First-principles data

[PBEsol] Ta5NbC6 (P-3m1): DOS within ~0.4 eV of EF = 0.299 states/eV per atom
[PBEsol] Co5 Ni6 Pt3 (P3m1), Zn-for-Ni substitution (site 1 of 6), 16.7% Zn: DOS within ~0.4 eV of EF = 1.089 states/eV per atom, electron spin polarization in an energy window around EF = -56.12 %, total magnetization of the cell = 11.86 Bohr magnetons, largest local spin magnetic moment μ_spin = 1.847 Bohr magnetons
[PBEsol] Ag1 Al2 Cu4 Ni1 (R3m): DOS within ~0.4 eV of EF = 0.301 states/eV per atom
[r2SCAN+SOC] Ba1 La1 Sr4 (Amm2): DOS within ~0.4 eV of EF = 1.681 states/eV per atom
[vdW-DF3-opt2] Ta2 V3 W1 (R-3m), neutral vacancy on the Ta sublattice, 24-atom cell: DOS within ~0.4 eV of EF = 1.020 states/eV per atom
[HSE06] Nb5Si3 (I4/mcm): DOS within ~0.4 eV of EF = 0.332 states/eV per atom
[r2SCAN+D3(BJ)] Ag2 Br6 Rh1 (P-31m), neutral interstitial O atom, 27-atom cell: DOS within ~0.4 eV of EF = 0.713 states/eV per atom
[PBEsol+U] K2UBr6 (Fm-3m) (remark: doubtful): DOS within ~0.4 eV of EF = 0.467 states/eV per atom, electron spin polarization in an energy window around EF = 100 %
[vdW-DF-C09] Cr5 V1 (Cmmm), neutral vacancy on the Cr sublattice (next to 4 Cr and 4 V), 24-atom cell: DOS within ~0.4 eV of EF = 0.741 states/eV per atom
[r2SCAN] B6 Y1 (Pm-3m), N-for-B substitution, 1 in 48: DOS within ~0.4 eV of EF = 0.135 states/eV per atom
[PBEsol] Cu1 Ti2 W1 (P4/mmm), neutral W antisite on the Ti site, 32-atom cell: DOS within ~0.4 eV of EF = 0.966 states/eV per atom
[LDA] Cu6 Sc1 Si2 (P4/mmm), Hf-for-Sc substitution, 1 in 4: DOS within ~0.4 eV of EF = 0.334 states/eV per atom
[HISS] Ir1 Rh2 W1 (Amm2), Mo-for-W substitution (site 2 of 2), 1 in 8: DOS within ~0.4 eV of EF = 0.464 states/eV per atom
[r2SCAN+SOC] Nb3Si2 (P4/mbm), Sr substituting for Nb (6-fold site), 1 in 18: DOS within ~0.4 eV of EF = 0.488 states/eV per atom
[PBEsol] Cu1 F6 Sb1 (Fm-3m): DOS within ~0.4 eV of EF = 0.305 states/eV per atom, electron spin polarization in an energy window around EF = -33.02 %, largest local spin magnetic moment μ_spin = 0.168 Bohr magnetons
[SOGGA] Sb2 Sn1 Zr5 (C2/c): DOS within ~0.4 eV of EF = 0.801 states/eV per atom